HSE06 run on Ga2Al2NP3 (Cm) finished: shortest distance from Al to its first shell of neighbours = 1.939 Å, longest distance from Al to its first shell of neighbours = 2.076 Å
PET-OMAD-S (machine-learned potential) run on Bi2S3 (bismuth sulphide) (P31c), biaxially strained by -1.6% in the (0001) plane finished: energy relative to the unstrained cell = 2.586 meV/atom, mean in-plane stress, positive in tension = -1.085 GPa
HSE06+D3(BJ) run on C4H8N10O8 (P-1) (remark: doubtful) finished: electron effective mass = 4.26 electron masses
GGA-PBEsol run on Ba2Hg2AsSbF2 (P4mm) finished: density = 7.986 g/cm³, mean distance to the nearest neighbour = 2.741 Å, lattice constant a = 4.532 Å, mean distance from the Hg site to its 8 nearest neighbours = 3.034 Å
r2SCAN+rVV10 run on C20H20F6O4PS12 (P-1) finished: density of states within about 0.4 eV of the Fermi level = 0.067 states/eV per atom
PET-OMat-S (machine-learned potential) run on AgSi2As3 (Cc) finished: volume = 23 Å³ per atom
v2-sregTM run on Ag5Li3 (P4/mmm), -0.5% biaxial strain in the (110) plane finished: density of states within about 0.2 eV of the Fermi level = 0.347 states/eV per atom
GGA-PBEsol run on Cu2SnS3 (Immm) finished: elastic Debye temperature = 337.8 K; vs observed: Cu2SnS3 (phase not stated): Debye temperature 214 K